DFT results

When Fe substituting for Al in AlGaP2 (space group P-4m2) (10% Fe) is calculated with LDA, the cell length a is 3.818 Å, the unit-cell edge length c is 5.400 Å, the average distance from the dopant site to its 4 nearest neighbors is 2.235 Å and the change in average atomic volume is -0.788 %.

We ran PBEsol on a (100)-oriented RuIrO<sub>4</sub> surface (space group P-42<sub>1</sub>m, tetragonal) (8.9 Å thick film) and found that its calculated energy gap is 0.00 eV.

We ran PBEsol on the (11-20) surface of ZrTiN2 (space group R-3m) (7.8 Å film) and found that its surface formation energy is 2.88 J m⁻².

We ran optB88-vdW on antifluorite Rh<sub>2</sub>As and found that its N(E) within ~0.4 eV of E<sub>F</sub> is 0.395 states/eV per atom.